Calculated properties

Q: What does PBEsol give for trigonal CdHgZn₂S₄ in No. 156 (+3% (0001) biaxial strain)?
A: The hole mass (harmonic mean over directions) is 0.344 m_e, the energy relative to the unstrained cell is 12.44 meV/atom and the mean in-plane stress, positive in tension is 3.056 GPa.

Task: estimate the GLLB-SC result for PbMgSSe in P3m1.
Answer: hole mass (harmonic mean over directions) 0.470 m_e